Q: What does r²SCAN+rVV10 give for a ferroelectric Pca2_1 HfO₂(111) film sandwiched between Ru(0001) electrodes under short-circuit conditions (6 cation planes thick, hcp Ru strained to fit the film, abrupt single-domain model, polarization counted from cubic fluorite, with 1 O added for each outermost cation at its top interface, polarized away from the top interface, planes counted from the interface that the polarization points away from) (remark: not checked against measurements)?
A: The out-of-plane polar cation-anion offset in cation plane 1 is 0.22 Å, the out-of-plane polar cation-anion offset in cation plane 2 is 0.12 Å, the out-of-plane polar cation-anion offset in cation plane 3 is 0.14 Å, the out-of-plane polar cation-anion offset in cation plane 4 is 0.14 Å, the out-of-plane polar cation-anion offset in cation plane 5 is 0.14 Å and the out-of-plane polar cation-anion offset in cation plane 6 is 0.18 Å.

Task: estimate the r²SCAN+rVV10 result for a shorted capacitor of wurtzite Al0.67Sc0.33N (0001) between Ti-ended TiN(111) electrodes (8 cation planes thick, ordered alloy with zigzag chains of the rarer cation, rock-salt TiN strained to fit the film, abrupt single-domain model, polarized from bottom to top, with one added H atom in the layer of cation plane 5 from the bottom, one per 55 Å², neutral cell, planes counted from the interface that the polarization points away from) (remark: not checked against measurements; the electrode is strained by up to 5.6%).
Answer: out-of-plane polar cation-anion offset in cation plane 1 0.59 Å, out-of-plane polar cation-anion offset in cation plane 2 0.48 Å, out-of-plane polar cation-anion offset in cation plane 3 0.47 Å, out-of-plane polar cation-anion offset in cation plane 4 0.48 Å, out-of-plane polar cation-anion offset in cation plane 5 0.57 Å and out-of-plane polar cation-anion offset in cation plane 6 0.59 Å